{"formula": "Sr3CaHf2Sn2O12", "sg": "P-4", "xc": "DFT (r2SCAN)", "remark": "doubtful: it includes the strain energy of another functional's geometry", "alloy formation enthalpy from the I4/m parent compounds Sr2HfSnO6 and Ca2HfSnO6 [meV/atom]": 3.868}